First-principles data

[Meep, on r²SCAN with the gap of HSE06] Sr2MgWO6 [I4/m, #87]: zone efficiency of a planar lens at 365 nm = 71.2 %